Simulation summary

MoNiB2, (001)-cut slab, ~13 Å thick, indexed on the ordered crystal's axes, outermost Ni replaced by Ir by HSE12 -> calculated band gap 0.00 eV
Mn3Rh (space group Pm-3m, cubic), (111) face, 6.2 Å thick film by r2SCAN meta-GGA -> calculated band gap 0.00 eV
ordered Hg0.4Zn0.6S0.8Se0.2 (space group I-4m2, tetragonal), (100) face, 5.9 Å thick film by HISS+SOC -> calculated band gap 2.67 eV
Ca4Rh2Zn3 (space group C2/m), (001) surface, 13.1 Å film by DFT (PBEsol) -> calculated band gap 0.00 eV
ZrPtPdIn (space group F-43m, cubic), (110) face, 9.3 Å thick film by HSE06 hybrid DFT -> calculated band gap 0.00 eV
ScNbSi (space group I4/mmm, tetragonal), (100) face, 3.8 Å thick film by HISS -> calculated band gap 0.00 eV
Sr3Pd2Sn3 (space group C2/m, monoclinic), (010) face, 7.0 Å thick film by HSE12s -> calculated band gap 0.00 eV
CaY2Te3 (space group P-3m1), (11-20) surface, 10.9 Å film by vdW-DF2 -> calculated band gap 0.00 eV